Within LDA, ScB5N6 [P-6m2, #187] (remark: doubtful: it includes the strain energy of another functional's geometry) is found to have a formation energy of -0.6 eV per atom. Within PBE+U, Fe2Cr2O7 (iron chromium oxide) [C2/m, #12] is found to have a formation energy of -1.7 eV per atom. Zr4Nb2C3N3 [P3m1, #156] was studied in WC (remark: doubtful: it includes the strain energy of another functional's geometry), where its formation energy equals -1.4 eV per atom. HfZrTiS6 (hafnium zirconium titanium sulfide) [P3m1, #156] was studied in PET-OMat-S (machine-learned potential) (remark: doubtful: it includes the strain energy of another functional's geometry), where its formation energy equals -1.4 eV per atom. Ba3HfTi2O9 (barium hafnium titanium oxide) [P4/mmm, #123] was studied in optB88-vdW (remark: doubtful: it includes the strain energy of another functional's geometry), where its formation energy equals -3.7 eV per atom. Na6Ni5Ag2O10 (sodium nickel silver oxide) [Cm, #8] was studied in PBE+U, where its formation energy equals -1.1 eV per atom. Within PBEsol, Mg2ZnO3 (magnesium zinc oxide) [P-6m2, #187] is found to have a formation energy of -2.3 eV per atom. Within PBE+U, Tl4TiCrO6 [C2/c] is found to have a formation energy of -1.7 eV per atom. W2TiMoO8 [Cm] was studied in r²SCAN, where its formation energy equals -2.3 eV per atom. the Mn-Fe-Sn compound Mn3Fe3Sn2 [P4mm, #99] was studied in PBE (remark: doubtful: it includes the strain energy of another functional's geometry), where its formation energy equals 0.1 eV per atom. the Er-Fe-Sn compound Er2Fe2Sn [P4/mbm, #127] was studied in PBE, where its formation energy equals -0.2 eV per atom. Within RPBE, CsRbBr2 (cesium rubidium bromide) [R-3m, #166] is found to have a formation energy of -1.8 eV per atom. Within PBE+D3(BJ), Al2PAs [P3m1, #156] (remark: doubtful: it includes the strain energy of another functional's geometry) is found to have a formation energy of -0.5 eV per atom. Measurements on TiO2 (phase not stated) find a formation enthalpy of -909 kJ/mol (298 K). α-PbO2-type titania was studied in SCAN (remark: doubtful: it includes the strain energy of another functional's geometry), where its formation energy equals -3.4 eV per atom. Within PBE, Ag2H2OS [Pm, #6] (remark: doubtful: it includes the strain energy of another functional's geometry) is found to have a formation energy of -0.2 eV per atom. Within MACE-MPA-0 (machine-learned potential), Pb2CGe [Pmn2_1, #31] is found to have a formation energy of 0.9 eV per atom. the Cd-Pd compound CdPd [Pm-3m, #221] was studied in PBEsol, where its formation energy equals -0.4 eV per atom. Within PBEsol, Sc5YN6 (scandium yttrium nitride) [P2/m, #10] is found to have a formation energy of -2.0 eV per atom. Pt3Ni3GeSi2 [Pm] was studied in LDA (remark: doubtful: it includes the strain energy of another functional's geometry), where its formation energy equals -0.6 eV per atom. WHfSe2Te2 [P-6m2, #187] was studied in PBE (remark: doubtful: it includes the strain energy of another functional's geometry), where its formation energy equals -0.6 eV per atom. ScInGa2O6 (scandium indium gallium oxide) [R3, #146] (R3 order with 46% unlike pairs) was studied in PBEsol, where its formation energy equals -2.2 eV per atom. ScAgCl4 [P2/m] was studied in PBE+D3(BJ), where its formation energy equals -1.6 eV per atom. Within PBEsol+D3(BJ), cubic CsPbF3 [Pm-3m] is found to have a formation energy of -2.7 eV per atom. Zr4AlN3 (zirconium aluminum nitride) [P6_3/mmc, #194] was studied in PET-OMat-S (machine-learned potential), where its formation energy equals -1.5 eV per atom.